Calculated properties

compound, space group, theory, computed band gap Eg [eV]
Sr5Nb2O10, C2, hybrid DFT (HSE06), 4.12
Bi6 Pd1 Se5 Y12, C2/m, DFT (r2SCAN), 0.00
K1 P2 Ta1, I-42d, DFT (r2SCAN), 0.90
Hf2 K1 S4, Pnma, DFT (r2SCAN), 0.00
Hg1 O6 V2, P-1, hybrid DFT (HSE06), 3.75
Sc3CH3F8, Cm, hybrid DFT (HSE06), 4.72
Zn2SnGeP4, I-4, G0W0 with spin-orbit coupling, 1.91
Be1 O7 Pb2 Si2, P4_2/mnm, DD-r2SCANH with spin-orbit coupling, 5.43